Computed values

BEEF-vdW gives a (110) slab of MgAg$_{2}$Cu (thickness ≈ 11 Å, Cd substituted for the outermost Ag) (remark: doubtful) a workfunction of 4.33 eV.
v2-sregTM gives the (010) surface of Sr$_{2}$CaAu [#62] (5.2 Å thick film) a workfunction of 2.50 eV.
vdW-DF-C09 predicts that the (001) surface of LaIrAl2 [Cmcm] (14.6 Å film) has a workfunction of 3.59 eV.
r2SCAN+D3(BJ)-ATM predicts that the (11-20) surface of Ba8Sr6Ir [R-3] (11.4 Å film) has a workfunction of 2.42 eV.
PBEsol gives the (110) surface of PtNiAl$_{2}$ [#225] (4.2 Å thick film) a workfunction of 4.93 eV.
HISS predicts that the (11$\bar{2}$0) surface of Ba$_{2}$MgAu [#160] (9.5 Å thick film) has a workfunction of 2.70 eV.
r2SCAN+D3(BJ) predicts that a two-dimensional (2D) nanosheet of Nb$_{7}$S$_{12}$ [#12] (layer count 2) has a workfunction of 6.13 eV.
r2SCAN+rVV10 gives the (110) surface of Ru$_{4}$Ni [#71] (8.6 Å thick film) a workfunction of 5.15 eV.